Crystal & Space group & Theory & ε$_{2}$^inter(3 eV) & ε$_{2}$^inter(5 eV) \\
\hline
CaCrRuP2 & I-4m2 & r2SCAN & 12 & 8.5 \\